* La2PtAgZn (P21/m): r2SCAN spectral width of the indefinite-permittivity range 0.00 eV, ⟨ε<sub>2</sub>^inter⟩ (800–2500 nm) 44
* Pd<sub>6</sub>PtZn (No. 123): r2SCAN spectral width of the indefinite-permittivity range 0.00 eV, ⟨ε<sub>2</sub>^inter⟩ (800–2500 nm) 54